We ran PET-OMAD-S (machine-learned potential) on CuCoTiO4 (space group Imma) (-1% biaxial strain in the (001) plane) and found that its energy relative to the unstrained structure is 1.393 meV per atom and its mean in-plane stress σ∥ (positive = tensile) is -2.252 GPa.
We ran SevenNet-0 (machine-learned potential) on ordered Ta0.5Nb0.5Co3 (space group P4/mmm) ((100) in-plane biaxial strain of -2.4%) and found that its energy relative to the unstrained structure is 10.71 meV per atom and its mean in-plane stress σ∥ (positive = tensile) is -6.417 GPa.
We ran SevenNet-l3i5 (machine-learned potential) on ZnS (space group P63mc) (biaxially strained by +3% in the (0001) plane, cell otherwise fixed) and found that its energy relative to the unstrained structure is 17.69 meV per atom and its mean in-plane stress σ∥ (positive = tensile) is 4.367 GPa.
We ran PET-OMat-S (machine-learned potential) on D019 Ti3Ga (biaxially strained by +1.5% in the (0001) plane, cell otherwise fixed) and found that its energy relative to the unstrained structure is 5.233 meV per atom and its mean in-plane stress σ∥ (positive = tensile) is 3.577 GPa.
We ran MACE-MPA-0+D3(BJ) (machine-learned potential) on CdZn2S2Se (space group P3m1) ((0001) in-plane biaxial strain of +1.2%) and found that its energy relative to the unstrained structure is 2.072 meV per atom and its mean in-plane stress σ∥ (positive = tensile) is 1.228 GPa.
We ran MACE-MPA-0+D3(BJ) (machine-learned potential) on CuAlTi2O6 (space group R3) (-3% uniaxial strain parallel to [1-100]) and found that its energy relative to the unstrained structure is 6.557 meV per atom and its σ (uniaxial, tension positive) is -6.973 GPa.
We ran PET-OMAD-S (machine-learned potential) on Ti4GeSi7 (space group C2) (-3% uniaxial strain along [001]) and found that its energy relative to the unstrained structure is 15.08 meV per atom and its σ (uniaxial, tension positive) is -11.96 GPa.
We ran PET-OMAD-S+D3(BJ) (machine-learned potential) on Bi8Te9 (space group R-3m) ((0001) in-plane biaxial strain of +1%) and found that its energy relative to the unstrained structure is 0.743 meV per atom and its mean in-plane stress σ∥ (positive = tensile) is 0.373 GPa.
We ran MACE-MPA-0 (machine-learned potential) on Pa3Sb4 (space group I-43d) (-0.5% uniaxial strain parallel to [110]) and found that its energy relative to the unstrained structure is 0.213 meV per atom and its σ (uniaxial, tension positive) is -0.510 GPa.
We ran PBE on monoclinic Ga2O3 (-1% uniaxial strain parallel to [010]) and found that its energy relative to the unstrained structure is 0.935 meV per atom and its σ (uniaxial, tension positive) is -2.539 GPa.
We ran MACE-MPA-0 (machine-learned potential) on Ga3Al3N5As (space group Cm) ((001) in-plane biaxial strain of +1%) and found that its energy relative to the unstrained structure is 2.002 meV per atom and its mean in-plane stress σ∥ (positive = tensile) is 2.473 GPa.
We ran PET-OMAD-S+D3(BJ) (machine-learned potential) on HfSnSSe3 (space group P3m1) (-1.5% biaxial strain in the (0001) plane) and found that its energy relative to the unstrained structure is 4.520 meV per atom and its mean in-plane stress σ∥ (positive = tensile) is -2.193 GPa.
We ran SevenNet-l3i5 (machine-learned potential) on HfZr2N3 (space group P-3m1) (-3% biaxial strain in the (0001) plane, other dimensions held) and found that its energy relative to the unstrained structure is 40.92 meV per atom and its mean in-plane stress σ∥ (positive = tensile) is -19.10 GPa.
We ran PET-OMat-S (machine-learned potential) on NbZr2O6 (space group P-3m1) (biaxially strained by +3.6% in the (0001) plane, cell otherwise fixed) and found that its energy relative to the unstrained structure is 41.56 meV per atom and its mean in-plane stress σ∥ (positive = tensile) is 15.75 GPa.
When PbGe7 (space group P3m1) (+3.6% uniaxial strain parallel to [1-100]) is calculated with PBE (remark: doubtful), the energy relative to the unstrained structure is 8.501 meV per atom.
We ran PBE on GeSi3C3Sn (space group P3m1) ((11-20) in-plane biaxial strain of +2.4%) (remark: doubtful) and found that its energy relative to the unstrained structure is 15.01 meV per atom.
We ran LDA on Si3Ge2Sn (space group Imm2) (-2.4% [100] uniaxial strain, lateral dimensions fixed) and found that its energy relative to the unstrained structure is 6.625 meV per atom and its σ (uniaxial, tension positive) is -4.045 GPa.
We ran PBE+U on 2H-AgCoO2 (space group P63/mmc) (+0.75% biaxial strain in the (0001) plane) and found that its energy relative to the unstrained structure is 0.946 meV per atom and its mean in-plane stress σ∥ (positive = tensile) is 2.308 GPa.
When GaAl3Sb4 (space group R3m) (+1.5% biaxial strain in the (0001) plane) is calculated with PBE, the energy relative to the unstrained structure is 4.422 meV per atom and the mean in-plane stress σ∥ (positive = tensile) is 1.545 GPa.
When MnCoNi6 (space group P4/mmm) ((001) in-plane biaxial strain of -0.8%) is calculated with optB88-vdW (remark: doubtful: it includes the strain energy of another functional's geometry), the energy relative to the unstrained structure is 5.275 meV per atom.
We ran PBE on an atomically thin sheet of MoO3 (in-plane εxx = εyy = +2%) and found that its energy relative to the unstrained structure is 4.625 meV per atom and its mean normal membrane stress (tension positive) is 2.264 N/m.
When PbSnSTe (space group R3m) ((0001) in-plane biaxial strain of -1.2%) is calculated with PBEsol, the energy relative to the unstrained structure is 1.918 meV per atom and the mean in-plane stress σ∥ (positive = tensile) is -0.886 GPa.
We ran r2SCAN on ordered HfSn0.5Si0.5O4 (space group I-4m2) ((110) in-plane biaxial strain of -3%) and found that its energy relative to the unstrained structure is 22.42 meV per atom and its mean in-plane stress σ∥ (positive = tensile) is -10.12 GPa.
We ran rigid-ion Morse (force field) on cubic SrTiO3 (space group Pm-3m) (-0.8% uniaxial strain parallel to [111]) and found that its energy relative to the unstrained structure is 0.736 meV per atom and its σ (uniaxial, tension positive) is -2.447 GPa.
When BiFe2SbO6 (space group Cm) (-1% biaxial strain in the (100) plane) is calculated with SevenNet-0 (machine-learned potential), the energy relative to the unstrained structure is 1.054 meV per atom and the mean in-plane stress σ∥ (positive = tensile) is -1.214 GPa.
We ran PBE on SnSi3CGe3 (space group Cm) (+2.4% uniaxial strain along [001], other dimensions held) and found that its energy relative to the unstrained structure is 5.848 meV per atom and its σ (uniaxial, tension positive) is 3.770 GPa.
When Ga5AlN6 (space group Cm) (biaxially strained by -3.6% in the (001) plane, cell otherwise fixed) is calculated with PBEsol, the energy relative to the unstrained structure is 44.78 meV per atom and the mean in-plane stress σ∥ (positive = tensile) is -18.94 GPa.
We ran PET-OMat-S (machine-learned potential) on rock-salt TiC ((111) in-plane biaxial strain of +1%) and found that its energy relative to the unstrained structure is 2.993 meV per atom and its mean in-plane stress σ∥ (positive = tensile) is 4.646 GPa.
When AlBiFe2O6 (space group R3) (-0.75% uniaxial strain along [0001]) is calculated with MACE-MPA-0 (machine-learned potential), the energy relative to the unstrained structure is 0.368 meV per atom and the σ (uniaxial, tension positive) is -1.380 GPa.
We ran LDA on CdZnS2 (space group P3m1) (-1.5% biaxial strain in the (0001) plane) and found that its energy relative to the unstrained structure is 3.828 meV per atom and its mean in-plane stress σ∥ (positive = tensile) is -1.886 GPa.
When 1T-HfSe2 (space group P-3m1) (-0.8% uniaxial strain parallel to [11-20]) is calculated with PBE+D3(BJ), the energy relative to the unstrained structure is 0.581 meV per atom and the σ (uniaxial, tension positive) is -0.930 GPa.
We ran SevenNet-0+D3(BJ) (machine-learned potential) on ordered GaAs0.5Sb0.5 (space group Pmc21) (+2% [100] uniaxial strain, lateral dimensions fixed) and found that its energy relative to the unstrained structure is 2.333 meV per atom and its σ (uniaxial, tension positive) is 1.431 GPa.